DFT results

The neutral Heᵢ defect in CaBi₂SnO₆ (R3, rhombohedral) (40-site supercell, all Δμ = 0 relative to the elemental phases) was studied in r2SCAN, where its defect formation energy equals 0.8 eV.

Within r2SCAN, the neutral V_Tb defect in TbCuSi (P6₃/mmc, hexagonal) (24-site supercell, all Δμ = 0 relative to the elemental phases) (remark: doubtful: it includes the strain energy of another functional's geometry) is found to have a defect formation energy of 4.5 eV.

Within LDA, the neutral V_Zn defect in Hg₃ZnSe₂Te₂ (R3m, rhombohedral) (32-site supercell, all Δμ = 0 relative to the elemental phases) (remark: doubtful: it includes the strain energy of another functional's geometry) is found to have a defect formation energy of 1.7 eV.

Within PET-OMAD-S (machine-learned potential), the neutral W_Al defect (next to 6 Al and 6 Ti) in Ti₃WAl₂C₂ (P3m1, trigonal) (32-site supercell, all Δμ = 0 relative to the elemental phases) is found to have a defect formation energy of 1.8 eV.